Calculated properties

polar orthorhombic (Pca21) HfO2 with Al on 12.5% of the cation sites and compensating vacancies on 3.12% of the O sites, with the dopants clustered on neighbouring sites (stress-free, Hf28Al4O62 cell) was studied in HSE06 on r2SCAN+rVV10 geometries (remark: not checked against measurements), where its computed electronic band gap (counting any defect levels) equals 5.55 eV. Within rev-vdW-DF2//r2SCAN+rVV10, the reaction Ru(chd)(CO)3 → Ru(chd)(CO)2* + CO* (Ru(chd)(CO)3 = tricarbonyl(1,3-cyclohexadiene)ruthenium) at a full inhibitor layer of acetic acid (bound by AcOH → C2H3O2* + ½ H2; 5.6 per nm²), less one molecule per cell, on pristine TiN(100) (1.78 nm² surface unit cell) (remark: not checked against measurements; its electronic state is in doubt) is found to have a reaction energy from the separated reactants to the adsorbed products of -0.04 eV. The band of the antisymmetric Hf-O stretch of O bonded to C and two Hf (mixed with the skeletal bend at Hf bonded to seven O; one mode per cell) at the reacting site after the step O-H* + Hf(OMe)4 → O-Hf(OMe)3* + MeOH on hydroxylated (-111) surface of monoclinic HfO2 with 2.3 terminal OH/nm² and 2.3 bridging OH/nm² (1.3 nm² supercell) was studied in rev-vdW-DF2 (remark: the product may have lower forms), where its average length of the stretching bonds equals 2.073 angstrom. Within LDA, antipolar orthorhombic (Pbca) HfO2 with Ba on 3.12% of the cation sites and compensating vacancies on 1.56% of the O sites (clamped to the polar phase's (111) plane at -2% biaxial strain, in its own lowest orientation, one quasi-random Hf31BaO63 cell) (remark: not checked against measurements) is found to have a computed electronic band gap (counting any defect levels) of 4.04 eV. Within r2SCAN-D4/SMD//B3LYP-D4, the attack of HF(aq) that breaks the Si–N bond of Si(NHSiH3)2(NH2)-NH2 (a cluster representing silicon nitride) (extra explicit waters: 3, etchant: 1 M, mechanism: associative) (remark: this method missed its lab check) is found to have a ΔG_RC relative to isolated reactants (T = 25 °C) of -6.5 kJ/mol, a Gibbs free energy of the first transition state (Si-F bond formation) relative to the separated reactants at 25 °C of 11.2 kJ/mol, a free energy of intermediate 1 (adduct) at 25 °C with respect to the separated reactants of -49.9 kJ/mol, a relative Gibbs energy of the adduct INT2 (25 °C, separated reactants as zero) of -50.2 kJ/mol, a ΔG_TS2 relative to the free reactants (Si-N breaking, T = 25 °C) of -25.9 kJ/mol and a ΔG_PC relative to isolated reactants (T = 25 °C) of -95.7 kJ/mol. Interstitial H (charge +1; 1.4 Å into the amorphous SiO2 from the interface; nearest its centre are H at 0.0 Å, O at 1.0 Å and O at 2.3 Å) in a stack of SiO2/Si0.75Ge0.25(001) strained to Si was studied in PBEsol on HSE06 geometries (remark: atoms' shifts narrowly missed their lab check; one small model of the interface; the alloy is an ordered stand-in), where its initial-state O 1s XPS shift produced by the defect at a single atomic site 3.1 Å from its center equals 0.88 eV, its initial-state Si 2p XPS shift produced by the defect at a single atomic site 3.2 Å from its center equals 0.50 eV, its initial-state Si 2p XPS shift produced by the defect at a single atomic site 3.3 Å from its center equals 0.51 eV, its defect-induced O 1s core-level binding energy shift (initial-state approximation, single atom at 3.4 Å from the defect centre, lower-valued of 2 groups there) equals 0.50 eV, its defect-induced ΔE_B(O 1s) (initial state, one atom 3.4 Å from the defect center, higher of 2 distinct values there) equals 0.86 eV and its initial-state Si 2p XPS shift produced by the defect at a single atomic site 3.4 Å from its center equals 0.51 eV. thermal ALD of CuAl2 on Al-terminated θ-CuAl2(001) from Cu(hfac)(vtms), then Al(N(CH3)2)3, then H2 (doses: 10 Pa for 2 s then 100 Pa for 10 s then 100 Pa for 10 s, with 5 s purges, hfac: hexafluoroacetylacetonate, vtms: vinyltrimethylsilane, SiC5H12) was studied in a mean-field microkinetic model on rev-vdW-DF2 (worse than guessing on published processes) (remark: this model missed its lab check; the model has no sink for the precursor's carbon, so any that stays limits growth; saturation is unsure, as dense layers rebuild the surface; no growth of CuAl2, with solid Al2O3 favoured; that may be false, as this functional puts deposition too far uphill; not yet steady), where its net Al deposition per ALD cycle at 400 °C equals 0.038 atoms/nm² and its net Cu deposition per ALD cycle at 400 °C equals 0.044 atoms/nm². Within r2SCAN with HSE06 band edges + a polaron self-interaction correction, In on Hf's site in HfZrO4 (P-1) (an ordered alloy) (remark: a charge may not be stable; this method missed its lab check on levels) is found to have a ZPL energy for electron capture by the 0 charge state of 4.60 eV, a Franck–Condon relaxation energy on electron trapping by the 0 charge state of 1.07 eV, a ⟨ħω⟩ (e⁻ capture, initial q = 0) of 52 meV, a Huang–Rhys factor (lower bound) for electron capture in the 0 charge state of 20.6, a classical barrier for electron capture by multiphonon emission at a center of charge 0 of 2.93 eV and an emission linewidth at 300 K for electron capture by the 0 charge state of 0.63 eV. the gas-phase dissociative ionization e⁻ + InMe(NEt2) → InMe + NEt2⁺ (rearranged) + 2 e⁻ was studied in ωB97M-V//ωB97X-D3(BJ) (remark: not checked against measurements), where its thermochemical threshold at 0 K equals 6.11 eV. Co substituting for Al at the Σ5 (210)[001] symmetric tilt grain boundary in L12 Al3Sc (solute concentration per unit boundary area: 2.68 nm⁻²) was studied in PBEsol + Landauer transport (remark: the same calculation in r2SCAN missed its lab check on pure metals' clean boundaries; may not be converged), where its solute-induced increase in specific grain boundary resistance equals 1 fΩ m², its area-specific resistance equals 2.48 fΩ m², its mean electron reflectivity equals 58.9 % and its conductance per area from the Landauer formula equals 0.2378 ×10¹⁵ S/m². the gas-phase ion-pair formation e⁻ + SiCpF → SiF⁺ + Cp⁻ + e⁻ was studied in PBE0-D3(BJ)//ωB97X-D3(BJ) (remark: not checked against measurements), where its thermochemical threshold at 0 K equals 9.10 eV. A Nb atom (bonded to 4 N) of gaseous (tert-butylimido)tris(diethylamido)niobium (Nb(NtBu)(NEt2)3) (isolated molecule) was studied in RPBE ΔSCF on r2SCAN+rVV10 geometries (remark: its lab check passed, but lacked some of these elements; less sure for a transition metal in a compound), where its Nb 3d5/2 binding energy shift relative to Nb bonded to 5 Cl in gas-phase NbCl5 equals -4.78 eV.